## Fr$_2$ZnF$_5$ [P4/mmm], uniaxial strain ε = +2% along [110]
DFT-PBEsol results
strain energy E$_s$: 0.455 meV per atom
applied uniaxial stress (σ > 0 for tension): 0.327 GPa

## SrCu$_2$SiS$_3$Se [P1], biaxial ε$_∥$ = +0.8%, (001) plane
DFT-r2SCAN results
calculated lowest direct band-gap energy E$_{dir}$: 1.769 eV